DFT results

## 4H-SiC, vacancy-assisted diffusion of substitutional nitrogen on carbon sites, 1- charge state
hybrid DFT (HSE06) results
remark: this method missed its lab check
migration energy barrier E$_m$ within the (0 0 1) plane: 3.84 eV

## zincblende ZnSe (space group F$\bar{4}$3m), diffusion of interstitial germanium, 2+ charge state
DFT (r2SCAN) results
3D migration barrier: 0.83 eV

## monoclinic ZrO$_2$, diffusion of interstitial chromium, 3+ charge state, unpaired electrons: 3
RPA+ on r2SCAN's orbitals results
remark: this method missed its lab check
migration energy E$_m$ parallel to [1 0 1]: 2.38 eV

## InGaAs2, Fe migration by the interstitial mechanism, ordered zinc-blende, charge +1, unpaired electrons: 3
hybrid DFT (HSE06) results
remark: The search reached its limit of time before it had tried every likely hop, so a lower path is likelier than usual
migration energy barrier E$_m$ within the (0 0 1) plane: 0.34 eV

## CoSi2 (space group Fm-3m), Re migration by the vacancy mechanism, fluorite-type, on Co's site, paired with a vacancy of Co
DFT (r2SCAN) results
3D migration barrier: 2.49 eV
energy of the highest-lying transition state in which the impurity atom moves: 1.87 eV

## SiO2 (space group P3221), Br migration by the interstitial mechanism, α-quartz, charge +1
hybrid DFT (HSE06) results
E$_{mig}$ along [0 0 1]: 0.48 eV

## bixbyite In$_2$O$_3$, diffusion of interstitial lithium, 1+ charge state
RPA+ on r2SCAN's orbitals results
remark: this method missed its lab check
3D migration barrier: 0.46 eV

## θ-Al$_2$O$_3$, diffusion of interstitial molybdenum, 2+ charge state, unpaired electrons: 2
hybrid DFT (HSE06) results
remark: this method missed its lab check
migration energy E$_m$ parallel to [0 1 0]: 0.94 eV

## monoclinic HfO$_2$, vacancy-assisted diffusion of substitutional nitrogen on oxygen sites, 1- charge state
RPA+ on HSE06's orbitals results
remark: this method missed its lab check
migration energy E$_m$ parallel to [0 1 0]: 3.38 eV

## ZnO, In migration by the interstitial mechanism, wurtzite, charge +3
RPA+ on HSE06's orbitals results
remark: r2SCAN's barrier changed by +0.34 eV from the smaller supercell to the larger, so it may not be converged in the cell's size; this method missed its lab check
migration energy barrier E$_m$ within the (0 0 1) plane: 1.52 eV

## Y2O3, Zn migration by the interstitial mechanism, bixbyite, charge 0
hybrid DFT (HSE06) results
remark: In r2SCAN a form with the displaced host atom further from the guest, or the host further rearranged, lies up to 0.4 eV below the lowest compact form; this method missed its lab check
3D migration barrier: 0.30 eV

## W (space group Im-3m), Ag migration by the vacancy mechanism, bcc, on W's site, paired with a vacancy of W
DFT (r2SCAN) results
3D migration barrier: 1.96 eV
energy of the highest-lying transition state in which the impurity atom moves: 0.70 eV
E$_a$ for diffusion: 5.01 eV
formation energy of a vacancy: 3.67 eV
solute–vacancy pair binding energy (negative = repulsive): 0.62 eV

## rocksalt MgO (space group Fm$\bar{3}$m), diffusion of interstitial arsenic, 3+ charge state
DFT (r2SCAN) results
3D migration barrier: 1.90 eV

## BN (space group P63/mmc), Al migration by the interstitial mechanism, hexagonal, charge +3
hybrid DFT (HSE06) results
2D migration barrier in the (0 0 1) plane: 0.62 eV

## rutile VO$_2$ (space group P4$_2$/mnm), migration of the oxygen vacancy, ion charge: -2, path: the easiest
r2SCAN+U on a learned potential's paths results
migration energy ΔE$_m$: 0.67 eV

## zincblende GaSb (space group F$\bar{4}$3m), diffusion of interstitial zirconium, 1+ charge state, unpaired electrons: 3
hybrid DFT (HSE06) results
remark: If the spin changes on the way, to 1 unpaired electrons, the barrier in r2SCAN could be as low as 1.47 eV
3D migration barrier: 2.02 eV

## wurtzite BeO (space group P6$_3$mc), diffusion of interstitial palladium, neutral charge state
hybrid DFT (HSE06) results
2D migration barrier in the (0 0 1) plane: 0.56 eV

## GaP (space group F-43m), V migration by the interstitial mechanism, zinc-blende, charge +2, unpaired electrons: 3
hybrid DFT (HSE06) results
3D migration barrier: 1.65 eV

## diamond-cubic Si, vacancy-assisted diffusion of substitutional gallium on silicon sites, 1- charge state, unpaired electrons: 2
hybrid DFT (HSE06) results
remark: this method missed its lab check
3D migration barrier: 1.40 eV

## GaN (space group P63mc), Sc migration by the vacancy mechanism, wurtzite, on Ga's site, paired with a vacancy of Ga, charge -3
hybrid DFT (HSE06) results
2D migration barrier in the (0 0 1) plane: 2.31 eV
energy of the highest-lying transition state in which the impurity atom moves: 1.63 eV

## Si2N2O, Zn migration by the interstitial mechanism, orthorhombic, charge 0
DFT (r2SCAN) results
remark: this method missed its lab check
migration energy E$_m$ parallel to [0 0 1]: 0.47 eV

## ZrSiO4, Ti migration by the interstitial mechanism, zircon-type, charge +4
hybrid DFT (HSE06) results
remark: In r2SCAN a form with the displaced host atom further from the guest, or the host further rearranged, lies up to 0.6 eV below the lowest compact form; this method missed its lab check
migration energy E$_m$ parallel to [0 0 1]: 0.66 eV

## zincblende ZnTe (space group F$\bar{4}$3m), diffusion of interstitial manganese, 1+ charge state, unpaired electrons: 4
DFT (r2SCAN) results
3D migration barrier: 0.41 eV

## bulk 2H-MoS$_2$ (space group P6$_3$/mmc), diffusion of interstitial arsenic, 1+ charge state, unpaired electrons: 2
DFT (r2SCAN) results
remark: r2SCAN's barrier changed by -0.21 eV from the smaller supercell to the larger, so it may not be converged in the cell's size; If the spin changes on the way, to 0 unpaired electrons, the barrier in r2SCAN could be as low as 0.26 eV; If the spin changes on the way, to 0 unpaired electrons, the barrier in HSE06 could be as low as 0.18 eV
2D migration barrier in the (0 0 1) plane: 0.37 eV